[r2SCAN+rVV10] Cs4Au3 (R-3m), (01-18) slab: work function = 2.0 eV
[r2SCAN+rVV10] MgCd3S4 (P-43m): mass density = 4.18 g/cc, energy above the convex hull of competing phases = 17 meV per atom, atomisation energy per atom = 3.25 eV/atom
[DFT (r2SCAN)] Ba18BiV11O48 (Cm): mass density = 5.30 g/cc, energy above the convex hull of competing phases = 12 meV per atom, atomisation energy per atom = 5.95 eV/atom
[DFT (r2SCAN)] Nd2CuGa3 (Imm2): mass density = 7.07 g/cc, energy above the convex hull of competing phases = 17 meV per atom, density of states at the Fermi level = 0.68 per eV per atom